First-principles data

Compound	Space group	System	Functional	Softest optical mode frequency at q = 0 (negative if unstable) [cm^-1]
Al$_2$ZnNi$_3$	P4/mmm	-	GAM	149.7
GaIn$_5$S$_8$	I$\bar{4}$	at 8 GPa	r2SCAN	-73.44